{"formula": "Ga₂In₃P₄As", "sg": "Cm, no. 8", "case": "Va_Ga⁰ defect (next to 4 P), 30-atom supercell, referenced to the pure elements", "xc": "MACE-MPA-0 (machine-learned potential)", "defect formation enthalpy ΔHf [eV]": 2.92}
{"formula": "Sn₃MgO₄", "sg": "P2₁/m, no. 11", "case": "Va_O⁰ defect (site 1 of 4), 32-atom supercell, referenced to the pure elements", "xc": "DFT-LDA", "remark": "doubtful: it includes the strain energy of another functional's geometry", "defect formation enthalpy ΔHf [eV]": 4.47}
{"formula": "wurtzite ZnO", "sg": "P63mc", "case": "neutral O interstitial, 36-atom cell, O-rich", "xc": "DFT-LDA", "remark": "doubtful: it includes the strain energy of another functional's geometry", "defect formation enthalpy ΔHf [eV]": 0.84}
{"formula": "SnSiGe2", "sg": "R3m", "case": "neutral Ge-on-Si antisite (site 2 of 2), 32-atom cell, from the pure elements", "xc": "PET-OMat-S (machine-learned potential)", "defect formation enthalpy ΔHf [eV]": -0.17}
{"formula": "HgCdSe₂", "sg": "R3m, no. 160", "case": "Se_Hg⁰ defect, 28-atom supercell, referenced to the pure elements", "xc": "DFT (PBE)", "defect formation enthalpy ΔHf [eV]": 1.63}
{"formula": "Ti₂ZrN₃", "sg": "P3̄m1, no. 164", "case": "Zr_Ti⁰ defect, 24-atom supercell, referenced to the pure elements", "xc": "DFT-LDA", "remark": "doubtful: it includes the strain energy of another functional's geometry", "defect formation enthalpy ΔHf [eV]": -0.21}
{"formula": "SnGeSeTe", "sg": "R3m, no. 160", "case": "Va_Sn⁰ defect, 28-atom supercell, referenced to the pure elements", "xc": "DFT-LDA", "remark": "doubtful: it includes the strain energy of another functional's geometry", "defect formation enthalpy ΔHf [eV]": 1.22}
{"formula": "Pb₃S₂Se", "sg": "I4/mmm, no. 139", "case": "Va_Se⁰ defect, 30-atom supercell, referenced to the pure elements", "xc": "PET-OMat-S (machine-learned potential)", "defect formation enthalpy ΔHf [eV]": 2.10}
{"formula": "HfPtSi", "sg": "Pnma", "case": "neutral Si-on-Pt antisite, 24-atom cell, from the pure elements", "xc": "DFT (PBEsol)", "remark": "doubtful: it includes the strain energy of another functional's geometry", "defect formation enthalpy ΔHf [eV]": 2.23}
{"formula": "calcium oxide", "sg": "I4/mmm, no. 139", "case": "Liᵢ⁰ defect, 32-atom supercell at +3% equibiaxial strain parallel to (001), O-rich growth conditions", "xc": "DFT (r2SCAN)", "defect formation enthalpy ΔHf [eV]": 2.72}
{"formula": "wurtzite cadmium oxide", "case": "Cuᵢ⁰ defect, 36-atom supercell, O-rich conditions", "xc": "DFT (PBEsol)", "defect formation enthalpy ΔHf [eV]": 1.08}
{"formula": "CdZnMg₅Se₇", "sg": "Imm2, no. 44", "case": "Va_Se⁰ defect (site 2 of 7), 28-atom supercell, referenced to the pure elements", "xc": "r2SCAN+rVV10", "remark": "doubtful: it includes the strain energy of another functional's geometry", "defect formation enthalpy ΔHf [eV]": 3.21}
{"formula": "Sc₂Ge₂Te₅", "sg": "P3̄m1, no. 164", "case": "Geᵢ⁰ defect, 36-atom supercell, referenced to the pure elements", "xc": "rev-vdW-DF2", "remark": "doubtful", "defect formation enthalpy ΔHf [eV]": 1.09}
{"formula": "L10 PtPd", "case": "Va_Pd⁰ defect, 32-atom supercell, Pd-rich conditions", "xc": "DFT (PBE)", "defect formation enthalpy ΔHf [eV]": 1.02}
{"formula": "Cu₂Mg₃As₂Te", "sg": "P4/mmm, no. 123", "case": "Va_Mg⁰ defect (6-fold site), 32-atom supercell, referenced to the pure elements", "xc": "DFT (PBEsol)", "defect formation enthalpy ΔHf [eV]": 1.11}
{"formula": "silver antimony telluride", "sg": "R3̄m, no. 166", "case": "Ag_Sb⁰ defect, 28-atom supercell, referenced to the pure elements", "xc": "DFT (PBEsol)", "defect formation enthalpy ΔHf [eV]": 0.21}